Computed values

G0W0@ωB97X-D3(BJ)//ωB97X-D3(BJ) gives gaseous MgH(NEtMe) (name: (ethylmethylamido)hydridomagnesium) a binding energy of occupied level 1 (counted from the highest, with levels of like energy grouped) of 7.7 eV. PBEsol on HSE06 geometries predicts that an N dangling bond (backed by two Si) with added F (charge 0; 3.7 Å into the amorphous Si4O5N2 from the interface; nearest its centre are F at 0.7 Å, N at 0.7 Å and Si at 2.1 Å) in a stack of Si4O5N2 on (001) silicon (remark: atoms' shifts narrowly missed their lab check; one small model of the interface) has an initial-state O 1s binding-energy shift caused by the defect (one atom 3.0 Å from the defect's centre) of 0.09 eV, an initial-state O 1s binding-energy shift caused by the defect (one atom 3.2 Å from the defect's centre) of 0.19 eV, an initial-state O 1s binding-energy shift caused by the defect (one atom 3.3 Å from the defect's centre) of -0.18 eV, an initial-state Si 2p binding-energy shift caused by the defect (one atom 3.4 Å from the defect's centre) of 0.05 eV, an initial-state O 1s binding-energy shift caused by the defect (one atom 3.4 Å from the defect's centre) of 0.03 eV and an initial-state N 1s binding-energy shift caused by the defect (one atom 3.4 Å from the defect's centre) of 0.27 eV. HSE gives the oxygen–oxygen complex (O_N–O_i) in β-N4Si3 (N site with Si coordination number 3 and average bond distance 1.73 Å, supercell moment 1 μB for charge 0, 0 μB for charge -1) (remark: such energies were too low in their lab check) a vertical emission energy if radiative (electron capture at charge 0) of 3.04 eV and a vertical photoionization energy (hole release from charge 0) of 2.72 eV. r²SCAN gives tetragonal Al3Ru2 [I4/mmm, #139] (Os2Al3 structure, sheared on the (010) plane in the [100] direction, all other stresses zero) a strain normal to the plane (at 1.4% shear strain) of 0.0 %, a strain normal to the plane (at 3.5% shear strain) of 0.1 %, a strain normal to the plane (at 7% shear strain) of 0.3 %, a strain normal to the plane (at 10.5% shear strain) of 0.6 %, a strain normal to the plane (at 14% shear strain) of 1.1 % and a strain normal to the plane (at 17.5% shear strain) of 1.6 %. BEEF-vdW on rev-vdW-DF2 geometries gives an ordered monolayer of C6H6O (R-OH → RO* + ½ H2, R = phenyl) on bare Mo(110) (4.09 molecules per nm², 2 per cell) (remark: not checked against measurements) a work function of the uncoated surface of 4.80 eV. ωB97X-D3(BJ) gives the post-reaction complex of the ligand exchange Rh(CH3)3F3 + Al(CH3)3 → Rh(CH3)4F2 + Al(CH3)2F in the gas phase (doublet state) (remark: a species has a lower, rearranged form) an entropy at 298 K and 1 bar relative to the separated reactants of -203.8 J/(mol K). r2SCAN ΔSCF on HSE06 geometries predicts that an O atom (bonded to 1 H at 0.97 Å and 2 In at 2.10 to 2.22 Å; bonded to the added H; 5.8 Å into the amorphous In2O3 from the interface) at an O vacancy with added 2 H (charge +4; 5.2 Å into the amorphous In2O3 from the interface) in a stack of amorphous HfO2 on amorphous In2O3 (remark: atoms' shifts narrowly missed their lab check; one small model of the interface; includes a wider rearrangement of the stack; an unsure alignment; the passivant doesn't stay bonded at the defect) has a core-level O 1s binding-energy shift (relative to the same atom without the defect) of 1.71 eV. rev-vdW-DF2 gives I* on Co/Si-terminated CoSi(100) bearing 20.5 Co* per nm² (slab cell with a surface area of 1.17 nm²) a shortest bond from adsorbate I to surface Co of 2.60 Å. DD-PBE0 on HSE06 geometries gives the platinum–tellurium complex (Pt_Si–Te_Si) in Si (charge +1, spin 1/2, about Cs symmetry, nucleus: Pt with 3 Si at 2.32 to 2.33 Å and 1 Te at 2.59 Å, part of the defect and with the most spin) (remark: transition-metal guests' couplings missed their lab check; the orbital term is left out, and may be large) an axial ¹⁹⁵Pt hyperfine coupling b (A∥ = a + 2b) of 263 MHz. HSE predicts that the complex formed by beryllium on the silicon site and vanadium on the silicon site in 4H-CSi (4H polytype, charge -2, spin 1/2, on the hexagonal site of Si and the quasi-cubic site of Si, about Cs symmetry, nucleus: V with 4 C at 1.85 to 2.09 Å, part of the defect and with the most spin) (remark: transition-metal guests' couplings missed their lab check; the orbital term is left out, and may be large) has an isotropic ⁵¹V hyperfine coupling a of -88.4 MHz and an axial ⁵¹V hyperfine coupling b (A∥ = a + 2b) of -93.6 MHz. r²SCAN predicts that an O atom (bonded to 1 In, 1 Ga and 2 Zn; 2.94 Å from the defect) at interstitial H (charge +1; as a hydroxyl; nearest metals Zn at 2.4 Å, Zn at 2.4 Å, In at 2.6 Å, Ga at 2.7 Å and In at 2.9 Å) in amorphous InGaZnO_x (In/Ga/Zn molar ratio 5/1/6) (remark: not checked against measurements; a learned potential made the glass; without the cell's charged background, about 0.2 eV higher per unit of positive charge; with the core hole its sign may differ) has an initial-state O 1s binding-energy shift (relative to its element's mean in the defect-free film) of 1.17 eV and an initial-state O 1s binding-energy shift (relative to the same atom without the defect) of 0.20 eV. LAK on r2SCAN geometries predicts that an In atom (neighbours O at 2.06, 2.09, 2.16, 2.16 and 2.19 Å; nearest metal Zn at 2.99 Å; 4.42 Å from the defect) at an O vacancy with one H 3.0 Å away (charge 0; as H on metal; the missing O was bonded to 2 In and 2 Zn; the metals nearest to the vacant site are In at 1.8 Å, Zn at 2.1 Å, Zn at 2.1 Å, Zn at 2.5 Å and Zn at 3.4 Å) in amorphous In-Ga-Zn oxide (In:Ga:Zn = 2:1:3) (remark: not checked against measurements; a learned potential made the glass; the structure isn't a minimum in HSE06; the isotropic part lacks core polarization; this form is never the stable one in HSE06) has an isotropic ¹¹⁵In hyperfine coupling of 78.3 MHz, a principal ¹¹⁵In hyperfine value (smallest in size) of 75.3 MHz, a principal ¹¹⁵In hyperfine value (middle in size) of 75.8 MHz and a principal ¹¹⁵In hyperfine value (largest in size) of 83.8 MHz. HSE predicts that H interstitial near the amorphous La2O3/amorphous SiO2 interface (host a-La2O3, depth from interface 2: 5.3 Å, bonded neighbors: 1 O at q = +1, 3 La at q = -1) (remark: one site in one model; the H stays a proton, with its electrons on the stack's own atoms; this method missed its lab check) has an isotropic La-139 hyperfine coupling of the atom with the most spin (charge state 0) of 171.9 MHz. harmonic transition-state theory on r2SCAN+rVV10//rev-vdW-DF2 gives the splitting of adsorbed SiClF2 into adsorbed SiClF and one fluorine adatom on the silicon-terminated (210) face of HfSi (axis lengths b < c < a) (remark: the same calculation in rev-vdW-DF2 missed its lab check on barriers) a log10 of the forward rate constant in s⁻¹ (200 °C) of 8.6, a log10 of the forward rate constant in s⁻¹ (300 °C) of 9.4, a log10 of the forward rate constant in s⁻¹ (400 °C) of 9.9 and a log10 of the backward rate constant in s⁻¹ (300 °C, per site at unit coverages) of 9.3. HSE predicts that an interstitial N2 molecule in a-InGaZnO of composition In:Ga:Zn = 4:2:3 (average over sites adjacent to voids) (remark: a learned potential made the glass; not checked against measurements; a lower hop is often missed; one hop doesn't show how mobile it is) has a lowest single-hop barrier (charge 0, N2 moves to another place) of 1.92 eV. DD-PBE0 on HSE06 geometries predicts that the germanium–magnesium complex (Ge_In–Mg_In) in bixbyite In2O3 [Ia-3, #206] (charge +1, spin 1/2, on the In site with 6 O at a mean 2.18 Å and the In site with 6 O at a mean 2.19 Å, about C1 symmetry, nucleus: In with 6 O at 2.14 to 2.27 Å, 4.59 Å from the atom with the most spin) (remark: a lower, rearranged state exists; the isotropic part lacks core polarization) has an isotropic ¹¹⁵In hyperfine coupling a of -63.3 MHz and an axial ¹¹⁵In hyperfine coupling b (A∥ = a + 2b) of 3.87 MHz. PBEsol ΔSCF on r2SCAN+rVV10 geometries predicts that a C atom (bonded to 3 H and N; one of 6 alike) of intact adsorbed Al(NMe2)3 on hydroxylated m-HfO2(-111) slab with 2.3 singly coordinated and 2.3 bridge-bonded OH groups per nm² of surface (surface concentration Γ = 0.76 nm⁻²) (remark: not checked against measurements) has a core-level C 1s binding-energy shift (relative to C bonded to 3 H and N in gaseous Al(NMe2)3) of -1.37 eV. GGA-PBEsol gives the band of the symmetric Si-O stretch of O bonded to C and Si (mixed with the skeletal bend at Si bonded to C and three O; one mode per cell) at the reacting site after the step O-H* + SiPh(OMe)3 → O-SiPh(OMe)2* + MeOH on hydroxylated α-cristobalite SiO2(101) (single silanols, 4.9 OH/nm²) (1.6 nm² per periodic cell) (remark: not checked against measurements; another conformer than in r2SCAN+rVV10; the product may have lower forms) an infrared intensity (per cell, field normal to the surface) of 35 km/mol. r2SCAN + T-matrix and Boltzmann transport gives strontium on the silicon site (Sr_Si) in zinc-blende Ge0.5Si0.5 (ordered structural model, charge-neutral, strontium displaced from the lattice site on relaxation, like an interstitial with an adjacent vacancy) (remark: this method missed its lab check; rough, as it's largely extrapolated to long waves; rough, as its electronic state depends on the k-points; the real, disordered material conducts heat much less well; rough, as an atom is too loosely held to be harmonic; sensitive to a small gap between the defect's levels) a lattice thermal conductivity at 300 K (1e21 defects/cm³) of 8.21 W/(m K). r2SCAN on HSE06 geometries predicts that the boron–iron complex (B_Ga–Fe_Ga) in GaN (charge -1, spin 2, about C1 symmetry, nucleus: Fe with 4 N at 2.04 to 2.08 Å, part of the defect and with the most spin) (remark: transition-metal guests' couplings missed their lab check; the orbital term is left out, and may be large) has an isotropic ⁵⁷Fe hyperfine coupling a of -10.6 MHz and an axial ⁵⁷Fe hyperfine coupling b (A∥ = a + 2b) of -4.56 MHz. r²SCAN predicts that a freestanding [0001]-oriented nanowire, 0.65 nm in diameter, of trigonal NTa2 [P-3m1, #164] (periodic Ta8N4 cell of 12 atoms, current parallel to the wire, at 300 K) (remark: not checked against measurements; magnetic here, unlike the bulk, perhaps spuriously; another spin state competes; very sensitive to the Fermi level) has a ballistic conductance of 0.706 G₀, a ballistic conductance per cross-sectional area of 0.167 ×10¹⁵ S/m², a ratio to the bulk's ballistic conductance per area of 0.181, a ratio to the bulk's conductivity (at the same constant relaxation time) of 0.0456 and a share of the ballistic conductance in the majority spin channel of 99 %. PBEsol on HSE06 geometries gives the nitrogen–phosphorus complex (N_O–P_Si) in tetragonal O4SiZr [I4_1/amd, #141] (charge -1, spin 1/2, about C1 symmetry, nucleus: P with 3 O at 1.55 to 1.57 Å and 1 N at 1.56 Å, part of the defect, 3.68 Å from the atom with the most spin) (remark: this charge is never the stable one) a net spin on the atom (in its Voronoi cell) of 0.008 electrons. RPBE//rev-vdW-DF2 predicts that the elementary step *WF6 + *AlH2 → *WF5 + *AlH2F on the W(110) surface (remark: this method puts whole depositions too far uphill; an adsorbed state has a lower form, perhaps behind a barrier) has a reaction energy (each species adsorbed separately) of -2.64 eV. HSE predicts that N on O's site in amorphous Ga-Zn oxide (Ga:Zn = 5:1) (mean over 7 sites with 3 Ga around the replaced O) (remark: a learned potential made the glass; not checked against measurements, and a related check on crystals missed; the sites that gave a value needn't be typical) has a reaction energy of filling the O vacancy (negative if favourable) (from ½N2, charge +2 when empty and -1 when filled, Fermi level at the conduction band minimum) of -2.17 eV. PBE0-D3(BJ)/SMD//B3LYP-D4 gives the aqueous etch step in which water breaks the Si-O bond of the Al-silicate cluster SiF3-OAl(OH)2(H2O) with the aid of H3PO4 (extra explicit waters: 3, etchant: 1 M, mechanism: associative) (remark: this method missed its lab check; the metal has fewer neighbors than in many solids, so may react far more easily than its film; the metal may hold too few waters; forms with a further bridge, which can be much lower, were left out) a Gibbs energy barrier at 25 °C (largest rise from the reactants or any minimum reached first) of 57.8 kJ/mol and a log10 of the Eyring rate per bond in s⁻¹ (25 °C, 1 mol/L of etchant) of 2.7. r2SCAN-D4/SMD//B3LYP-D4 predicts that SiH2(SiH3)-Br + HF2⁻ (Si-Br cleavage in water, cluster model of halogen-etched Si) (extra explicit waters: 3, etchant: 1 M, mechanism: associative) (remark: this method missed its lab check; rough, as its top isn't a saddle) has a Gibbs energy barrier at 25 °C (largest rise from the reactants or any minimum reached first) of 26.1 kJ/mol and a log10 of the Eyring rate per bond in s⁻¹ (25 °C, 1 mol/L of etchant) of 8.2. r2SCAN-D4//ωB97X-D3(BJ) gives the reactant complex of the gas-phase oxidative addition Rh(C2H4)Cp + HBr → RhH(C2H4)CpBr (singlet state) (remark: not checked against measurements) an enthalpy at 298 K relative to the separated reactants of -60.9 kJ/mol. RPBE//rev-vdW-DF2 gives SiHCl3* → SiHCl2* + Cl* on Si-terminated NiSi2(111) with 8.7 Cl nm⁻² preadsorbed (slab cell with a surface area of 1.15 nm²) (remark: not checked against measurements; the surface itself rearranges; the layer rearranges into a higher form than its reference, and a lower one may exist; an adsorbed state may be short-lived) a reaction energy (each species adsorbed separately) of 3.29 eV. HSE06 on r2SCAN geometries predicts that an O atom (bonded to 3 Ga at 1.84 to 2.00 Å) (the 2nd highest in coupling of 3 such) in amorphous Ga2O3 (defect-free, quenched sample 6) (remark: such values missed their lab check; a learned potential made the glass) has a quadrupole coupling C_Q of ¹⁷O of 6.05 MHz. r²SCAN predicts that an H atom (neighbours Zn at 1.64 Å (which has 3 O), Zn at 1.65 Å (3 O); nearest O at 2.67 and 2.73 Å) at an O vacancy holding one H (charge -1; as H on metal; the missing O was bonded to 1 In and 3 Zn; nearest metals Zn at 1.9 Å, Zn at 2.0 Å, Zn at 2.1 Å, In at 2.2 Å and Zn at 3.1 Å) in amorphous indium zinc oxide with an atomic In:Zn ratio of 1:3 (remark: such values missed their lab check, which had only other elements; a learned potential made the glass; it may ionize in a larger cell; metals trap two of the electrons, and in HSE06 such forms are almost never as stable as charge +1) has a quadrupole coupling C_Q of ²H of 0.082 MHz and a field-gradient asymmetry η of 0.26. r²SCAN gives an O vacancy near the interface of a ZrO2 and SiO2 bilayer on Si(001), ZrO2 outermost (1.7 Å into the amorphous SiO2 from interface 3, the second interface of SiO2 with ZrO2, at a site bonded to 2 Si, Fermi level at the VBM of Si, against O2 molecules) (remark: one site in one model; includes a wider rearrangement of the stack; not converged with the cell's size; not checked against measurements) a formation energy (charge +2) of 6.36 eV. r2SCAN + T-matrix and Boltzmann transport gives cadmium on the indium site (Cd_In) in AsIn (q = -1, defect density 1×10²⁰ cm⁻³, without phonon-carrier scattering) (remark: this method missed its lab check on dopants that give free carriers; the defect's scattering is probably a little low; the host's gap nearly or wholly closes in this functional) a mean phonon-defect scattering rate (0.5 THz) of 0.018 ns⁻¹, a mean phonon-defect scattering rate (1 THz) of 0.82 ns⁻¹, a mean phonon-defect scattering rate (1.5 THz) of 25 ns⁻¹ and a mean phonon-defect scattering rate (2 THz) of 19 ns⁻¹.